compound  case  theory  remark  lower-bound log₁₀ uptake-rate ratio, TiN(100)/Si3N4, at 150 °C  lower-bound log₁₀ uptake-rate ratio, TiN(100)/Si3N4, at 250 °C  lower-bound log₁₀ uptake-rate ratio, TiN(100)/Si3N4, at 350 °C  log10 of the TiN(100)/Si3N4 uptake rate ratio, upper limit, at 150 °C  log10 of the TiN(100)/Si3N4 uptake rate ratio, upper limit, at 250 °C  log10 of the TiN(100)/Si3N4 uptake rate ratio, upper limit, at 350 °C
bare TiN(100) compared with a-Si3N4 terminated by 4.3 NH2 and 4.3 NH groups per nm²  initial uptake of (1-ethyl-1,4-cyclohexadiene)(ethylbenzene)ruthenium with no inhibitor, precursor pressure of 10 Pa  transition-state theory on optB88-vdW//r2SCAN+rVV10 (no better than guessing on published processes)  r2SCAN+rVV10 missed its lab check on sticking probabilities; first steps on ideal surfaces, not a film's selectivity; one patch of a glass that a learned potential made; the limits are for a further step that takes 1 s or no time; the slab has a lower form; this approach missed its lab check on selectivity; uptake on Si3N4 is rough; uptake on TiN(100) may be too low  5.9  5.0  4.4  18.2  8.8  6.5